YAuAl (space group Pnma) / r2SCAN / D(E) averaged from about 0.4 eV below to about 0.4 eV above E_F: 0.464 states/eV per atom
YRh4Si2 (space group P4_2/mnm), Al atom occupying a Si lattice site, 1 in 8 / r2SCAN / D(E) averaged from about 0.4 eV below to about 0.4 eV above E_F: 0.620 states/eV per atom
CaPdAs2 (space group P21/m) / r2SCAN / D(E) averaged from about 0.4 eV below to about 0.4 eV above E_F: 0.330 states/eV per atom
Ru3CoNi2Al6 (space group I4/mmm), neutral Co antisite on the Ru site (site 2 of 2), 24-atom cell / HSE06 / D(E) averaged from about 0.4 eV below to about 0.4 eV above E_F: 0.207 states/eV per atom
Mg3Y2Cu2 (space group Cmmm) / rMS-RPBEl / D(E) averaged from about 0.4 eV below to about 0.4 eV above E_F: 0.690 states/eV per atom
Ca2CoPtN (space group P4/mmm), neutral Co-site vacancy, 30-atom cell / r²SCAN+rVV10 (remark: doubtful: the cells may be in different spin or electronic states, so their differences needn't come from the stated change) / D(E) averaged from about 0.4 eV below to about 0.4 eV above E_F: 0.309 states/eV per atom
La2Ir3CuP4 (space group P-4m2), neutral interstitial B, 30-atom cell / HSE06 / D(E) averaged from about 0.4 eV below to about 0.4 eV above E_F: 0.262 states/eV per atom
ZrPdZn11 (space group P-1) / HSEsol / D(E) averaged from about 0.4 eV below to about 0.4 eV above E_F: 0.249 states/eV per atom
Pd9ZnBi2 (space group P4/mmm) / r2SCAN / D(E) averaged from about 0.4 eV below to about 0.4 eV above E_F: 0.466 states/eV per atom
CaMg3Al8 (space group P3m1) / SCAN+rVV10 / D(E) averaged from about 0.4 eV below to about 0.4 eV above E_F: 0.422 states/eV per atom
PtCu3Zn4 (space group Pmma), neutral C interstitial, 32-atom cell / HISS / D(E) averaged from about 0.4 eV below to about 0.4 eV above E_F: 0.211 states/eV per atom
CaLaBi6 (space group P4/mmm) / LDA / D(E) averaged from about 0.4 eV below to about 0.4 eV above E_F: 0.579 states/eV per atom
Ag5ZnSb (space group P4/mmm), Li atom occupying a Zn lattice site, 1 in 4 / SG4 / D(E) averaged from about 0.4 eV below to about 0.4 eV above E_F: 0.357 states/eV per atom
CaRhAl5 (space group P4/mmm), Pb atom occupying an Al lattice site (12-fold site), 1 in 20 / r²SCAN+SOC / D(E) averaged from about 0.4 eV below to about 0.4 eV above E_F: 0.305 states/eV per atom
Mg5Sn2 (space group C2/c), neutral Mg-site vacancy (11-fold site), 28-atom cell / PBEsol / D(E) averaged from about 0.4 eV below to about 0.4 eV above E_F: 0.354 states/eV per atom
Y2CrMoCSi2 (space group Cm), Mn atom occupying a Cr lattice site, 1 in 4 / PBEsol / D(E) averaged from about 0.4 eV below to about 0.4 eV above E_F: 0.430 states/eV per atom / spin polarization near E_F: 1.39 % / total spin moment per cell: 0.432 μ_B / largest on-site spin moment: 0.494 μ_B